Calculated properties

a-HfO2 (6.7 OH/nm²), reaction O-H* + Si2H6 → O-SiH2(SiH3)* + H2, 1.19 nm² supercell, gas pressure 10 Pa by transition-state theory on ωB97M-V//r2SCAN+rVV10 (remark: r2SCAN+rVV10 missed its lab check on sticking probabilities; one patch of a glass that a learned potential made) → Arrhenius activation energy of the surface reaction starting from the adsorbed state at 250 °C 0.92 eV, lg(k/s⁻¹) for the reaction starting from the adsorbed state, 250 °C 1.8, log10 of the rate constant of the reverse reaction in s⁻¹ at 250 °C 2.2, log10 of the reaction probability per impingement at T = 250 °C -7.9